Computed values

three-coordinate F in the HfO$_{2}$ layer of a HfO$_{2}$ (4 nm)/SiO$_{2}$ (1 nm) gate stack with an interface dipole of +0.2 V by VASP (HSE06 single points, Freysoldt) => BE 0.000 eV, log₁₀(ΔV$_{th}$/mV) 0.0939, common logarithm of the gate leakage in amperes per square centimeter -4.31, random telegraph noise as log₁₀(RTN/µV) 2.45